Calculated properties

monoclinic HfO2, Mg atom occupying a Hf lattice site neighboring a Ti atom occupying a Hf lattice site (MgHf–TiHf), total magnetic moment 0 μB for q = 0 and 1 μB for q = -1, metastable configuration at q = -1 by HISS (remark: one charge is never the lowest (negative U); such values missed their lab check) -> emission width at 0 K (electron capture at charge 0) 0.65 eV